Computed values

We ran r²SCAN with half a core hole on an O atom (neighbours Ga at 1.84 Å (which has 4 O), In at 2.10 Å (4 O), In at 2.14 Å (4 O); 3.48 Å from the defect) at an O vacancy (charge 0; the missing O was bonded to 3 In and 1 Zn; nearest metals In at 1.7 Å, Zn at 2.0 Å, In at 2.5 Å, In at 2.9 Å and In at 2.9 Å) in amorphous InGaZnO₄ with a low mass density of 5.53 g cm⁻³ (remark: such values missed their lab check; a learned potential made the glass) and found that its oxygen K-edge absorption threshold shift ΔE relative to the same atom in the absence of the defect is -0.17 eV and its O K-edge absorption centroid shift relative to the same atom without the defect is 0.07 eV. We ran LAK with a full core hole on r²SCAN geometries on an O atom (neighbours Ga at 1.82 Å (which has 4 O), Ga at 1.85 Å (4 O), In at 2.16 Å (6 O); 3.89 Å from the defect) at an O vacancy (charge +2; the missing O was bonded to 1 In and 2 Ga; nearest metals Ga at 2.1 Å, Ga at 2.2 Å, In at 2.9 Å, In at 3.3 Å and Ga at 3.4 Å) in amorphous ternary oxide containing indium and gallium in a mole ratio of 1 to 2 (remark: such values missed their lab check; a learned potential made the glass) and found that its oxygen K-edge absorption threshold shift ΔE relative to the same atom in the absence of the defect is 0.32 eV and its O K-edge absorption centroid shift relative to the same atom without the defect is -0.40 eV. We ran r²SCAN with half a core hole on an O atom (of a hydroxyl; neighbours In at 2.18 Å (which has 5 O), In at 2.18 Å (6 O), In at 2.39 Å (6 O); H at 0.976 Å; 0.98 Å from the defect) at interstitial H (charge +1; as a hydroxyl; nearest metals In at 2.5 Å, In at 2.6 Å, In at 2.7 Å, Ga at 2.8 Å and Ga at 2.8 Å) in amorphous ternary oxide containing indium and gallium in a mole ratio of 1 to 1 (remark: such values missed their lab check; a learned potential made the glass; includes a lasting rearrangement of the glass) and found that its oxygen K-edge absorption threshold shift ΔE relative to the same atom in the absence of the defect is 2.40 eV and its O K-edge absorption centroid shift relative to the same atom without the defect is 1.56 eV. We ran LAK with a full core hole on r²SCAN geometries on an O atom (neighbours Ga at 1.85 Å (which has 4 O), Zn at 1.86 Å (4 O), In at 2.06 Å (5 O); 2.32 Å from the defect) at an O vacancy (charge +2; the missing O was bonded to 1 In, 2 Ga and 1 Zn; nearest metals In at 2.3 Å, Zn at 2.4 Å, Ga at 2.6 Å, Ga at 2.7 Å and Ga at 3.1 Å) in amorphous mixed oxide of indium, gallium and zinc in the atomic proportions 3:2:1 (remark: such values missed their lab check; a learned potential made the glass) and found that its oxygen K-edge absorption threshold shift ΔE relative to the same atom in the absence of the defect is -0.03 eV and its O K-edge absorption centroid shift relative to the same atom without the defect is -0.18 eV.